Computed values

According to r²SCAN on HSE06 geometries, the Y-Zr pair (Y_Al–Zr_Al) in wurtzite aluminium nitride (P63mc, no. 186) (charge -1, spin 1, about Cs symmetry, nucleus: N with 2 Al at 1.80 Å, 1 Zr at 2.10 Å and 1 Y at 2.25 Å, 2.1 Å from the atom with the most spin) (remark: sensitive to the k-mesh; in a test radical the isotropic part was over 25% off the all-electron value) has a ¹⁴N isotropic hyperfine coupling constant of -0.02 MHz and a ¹⁴N dipolar HFCC A_dip (A∥ = A_iso + 2A_dip) of -0.76 MHz.